Computed values

According to DD-PBE0 on HSE06 geometries, Au on Si's site next to interstitial Cr in diamond cubic Si (Fd-3m) (charge 0, spin 3/2, about C3v symmetry, nucleus: Si with 4 Si at 2.36 Å, 6.07 Å from the atom with the most spin, mean of 6 alike) (remark: may be spin-contaminated; sensitive to the k-mesh) has a net spin on the atom (in its Voronoi cell) of -0.020 electrons.
According to PBEsol on HSE06 geometries, the complex formed by a Ba dopant on a Hf site and a F dopant on an O site (Ba_{Hf}–F_{O}) in monoclinic hafnium(IV) oxide (P21/c, No. 14) (charge 0, spin 1/2, on the O site with 3 Hf at a mean 2.08 Å, about C1 symmetry, nucleus: F with 2 Hf at 2.06 to 2.19 Å and 1 Ba at 2.40 Å, part of the defect, 4.95 Å from the atom with the most spin) (remark: this charge is never the stable one) has a net spin on the atom (in its Voronoi cell) of 0.000 electrons.
At the DD-PBE0 on HSE06 geometries level, the complex formed by antisite C on the Si sublattice and a native C interstitial (C_{Si}–C_{i}) in 4H-carborundum (P63mc, No. 186) (4H polytype, charge +1, spin 1/2, on the quasi-cubic site of Si, about Cs symmetry, nucleus: Si with 4 C at 1.87 to 1.89 Å, 2.75 Å from the atom with the most spin, mean of 2 alike) shows a net spin on the atom (in its Voronoi cell) of 0.029 electrons.
According to r2SCAN on HSE06 geometries, Sc on Hf's site next to Y on Hf's site in HfZrO4 (Pc) (polar orthorhombic phase, Hf and Zr in alternate (001) planes, charge -1, spin 1/2, about C1 symmetry, nucleus: Hf with 7 O at 2.08 to 2.23 Å, 3.58 Å from the atom with the most spin) (remark: this charge is never the stable one) has a net spin on the atom (in its Voronoi cell) of -0.005 electrons.
At the r2SCAN on HSE06 geometries level, the complex formed by a Ca dopant on an Al site and a Si dopant on an Al site (Ca_{Al}–Si_{Al}) in AlN (aluminium nitride) (charge +1, spin 1/2, about C1 symmetry, nucleus: Si with 4 N at 1.72 to 1.79 Å, part of the defect, 5.26 Å from the atom with the most spin) shows a net spin on the atom (in its Voronoi cell) of 0.000 electrons.
According to HSE06, the complex formed by a C dopant on an O site and a K interstitial (C_{O}–K_{i}) in alpha-quartz silicon(IV) oxide (P3221, No. 154) (charge 0, spin 1/2, about C1 symmetry, nucleus: Si with 3 O at 1.60 to 1.64 Å and 1 C at 1.84 Å, 1.84 Å from the atom with the most spin) has a net spin on the atom (in its Voronoi cell) of 0.012 electrons, a net s spin on the atom (in its PAW sphere) of -0.005 electrons, a net p spin on the atom (in its PAW sphere) of -0.005 electrons and a net d spin on the atom (in its PAW sphere) of 0.006 electrons.
According to PBEsol on HSE06 geometries, the complex formed by an O dopant on a P site and a Si dopant on a Ga site (O_{P}–Si_{Ga}) in GaP (gallium monophosphide) (charge -1, spin 1/2, about C1 symmetry, nucleus: Ga with 4 P at 2.37 to 2.39 Å, 7.09 Å from the atom with the most spin) (remark: this charge is never the stable one) has a net spin on the atom (in its Voronoi cell) of 0.034 electrons.
At the r2SCAN on HSE06 geometries level, the complex formed by a C dopant on an O site and a C dopant on an O site (C_{O}–C_{O}) in baddeleyite (zirconium(IV) oxide) (charge +1, spin 1/2, on the O site with 3 Zr at a mean 2.09 Å and the O site with 3 Zr at a mean 2.09 Å, about C1 symmetry, nucleus: Zr with 5 O at 2.09 to 2.20 Å and 2 C at 2.24 to 2.33 Å, 2.33 Å from the atom with the most spin) shows a net spin on the atom (in its Voronoi cell) of 0.186 electrons.